DFT results

| formula | system | method | remark | result |
|---|---|---|---|---|
| the reaction CH3C(CH3)NCCHN* → CH3C(CH2)NCCHN* + H* on Co/Si-terminated CoSi2(110) | - | rev-vdW-DF2 | not checked against measurements | reaction energy (each species adsorbed separately) 0.33 eV |
| dissociation of adsorbed Zn(C$_{2}$H$_{5}$)(acac) into adsorbed Zn(acac) and adsorbed C$_{2}$H$_{5}$ on Co(0001) | acac: acetylacetonate | r2SCAN+rVV10//rev-vdW-DF2 | this method puts whole depositions too far uphill; a bond is so stretched that an adsorbate may be little more than its pieces | reaction energy (each species adsorbed separately) -0.67 eV |
| the reaction CH3N* → CH3* + N* on Al-terminated Ni2Al3(10-11) | - | r2SCAN+rVV10//rev-vdW-DF2 | not checked against measurements | reaction energy (each species adsorbed separately) -1.36 eV |
| elementary step Ir(cyclo[CCHCHCHCH])(C$_{2}$H$_{4}$)$_{2}$(ads) → Ir(C$_{2}$H$_{4}$)$_{2}$(ads) + cyclo[CCHCHCHCH](ads) on the Ir(100) surface | - | rev-vdW-DF2 | this method puts whole depositions too far uphill; an adsorbate's ring lies on the surface, and has nearly left its metal; a bond is so stretched that an adsorbate may be little more than its pieces | reaction energy (each species adsorbed separately) -0.08 eV |
| bare bixbyite In2O3(111) | etch step *OH + *OH → *O + H2O(g) (H2O forming from OH and a neighbouring OH; once the site has reacted with 2 HBr), 1.78 nm² cell | RPBE//r2SCAN+rVV10 | not checked against measurements; the initial surface may have a lower form | reaction energy (to the separated products) 1.89 eV |
| reaction Zr(CH3NCH2)* → Zr* + CH3NCH2* on Al-terminated D023-ZrAl3(110) | - | rev-vdW-DF2 | this method puts whole depositions too far uphill | reaction energy (each species adsorbed separately) 0.71 eV |
| conversion of adsorbed Al(CH3)3 and adsorbed RuF5 into adsorbed Al(CH3)3F and adsorbed RuF4 on Al/Ru-terminated RuAl(110) | - | r2SCAN+rVV10//rev-vdW-DF2 | this method puts whole depositions too far uphill; a bond is so stretched that an adsorbate may be little more than its pieces; the energy of spin polarization is rev-vdW-DF2's; the slab's lower magnetic state isn't used | reaction energy (each species adsorbed separately) -0.80 eV |
| the reaction SiH3Cl* → SiH2Cl* + H* on Si-terminated PtSi(011) (axes b < a < c) precovered with 6.3 Cl per nm² | 1.58 nm² cell | RPBE//rev-vdW-DF2 | not checked against measurements; the surface itself rearranges | reaction energy (each species adsorbed separately) 0.53 eV |
| Ni(111) with its terrace covered by 1.2 Br per nm² | etch step *Ni + *Br → NiBr(g) (the Ni is an adatom, and takes Br from the terrace), 0.83 nm² supercell | r2SCAN+rVV10 | not checked against measurements; the open-shell product is less sure | reaction energy (to the separated products) 3.69 eV; desorption energy of the gaseous product 3.69 eV |
| vitreous MgAl$_{2}$O$_{4}$ | reaction Mg-O + HF → Mg-F + H-O of one molecule with one Mg-O bond, one Mg–O bond (1.96 Å, chosen for a low saddle-point energy), Mg under attack 5-fold coordinated by O, leaving O shared by 2 Al and 1 Mg at 109° and 133° to the bond | r2SCAN on r2SCAN+rVV10 geometries | the same calculation in r2SCAN+rVV10 missed its lab check on reaction energies; a learned potential made the glass; other bonds change too; the search is unsure in glasses with a metal; the attacked bond doesn't fully break | reaction energy (from the free gas and the empty glass, negative if favourable) -0.60 eV |
| vitreous LaAlO$_{3}$ | reaction Al-O + H2O → Al-OH + H-O of one molecule with one Al-O bond, for cleavage of an individual 1.71 Å Al–O bond chosen for a low-lying transition state, target Al bearing 4 O, departing O shared by 1 Al and 2 La at 128° and 130° to that bond | rev-vdW-DF2 on r2SCAN+rVV10 geometries | the same calculation in r2SCAN+rVV10 missed its lab check on reaction energies; a learned potential made the glass; other bonds change too; the search is unsure in glasses with a metal; the attacked bond doesn't fully break; includes a lasting rearrangement of the glass | reaction energy (from the free gas and the empty glass, negative if favourable) -0.58 eV |
| α-cristobalite SiO$_{2}$(101) at a single-silanol coverage of 4.9 groups/nm² | etch step (*O)3SiF + SF4(g) → (*O)2SiF2 + *OSF3 (SF4 breaking the Si-O back bond), cell area 1.63 nm² | HSE06-D3(BJ)//r2SCAN+rVV10 | not checked against measurements | reaction energy (from the separated reactants to the product, at the best site found) 0.27 eV |
| elementary step CHCCHCCHC* + * → CHCCHCCH* + C* on Rh(100) | - | optB88-vdW//rev-vdW-DF2 | not checked against measurements | reaction energy (each species adsorbed separately) -0.20 eV |
| SiBrCl$_{3}$* → SiBrCl$_{2}$* + Cl* on Si-terminated ZrSi$_{2}$(021) (c < a < b) | - | optB88-vdW//rev-vdW-DF2 | not checked against measurements | reaction energy (each species adsorbed separately) -1.63 eV |
| hydrogenated amorphous silicon (a-Si:H) containing 10% hydrogen (H$_{12}$Si$_{108}$ supercell) | reaction Si-Si + H2S → Si-SH + H-Si of one molecule with one Si-Si bond, at one reaction site screened for a low transition-state energy, with a 2.39 Å bond, first shell of attacked Si: 4 Si, of leaving Si: 4 Si at 94°, 120° and 124° from that bond | rev-vdW-DF2 on r2SCAN+rVV10 geometries | the same calculation in r2SCAN+rVV10 missed its lab check on reaction energies; a learned potential made the glass; some cells of the glass have a lower form | reaction energy (from the free gas and the empty glass, negative if favourable) -0.01 eV |
| bare amorphous HfO2 | etch step *HfBr + HBr(g) → *HfBr-Br + H (on 1 O) (HBr splitting its H-Br bond; once the site has reacted with 1 HBr), 1.19 nm² cell | rev-vdW-DF2//r2SCAN+rVV10 | not checked against measurements; one patch of a glass that a learned potential made; the product is barely a minimum | reaction energy (from the separated reactants to the product) 0.17 eV |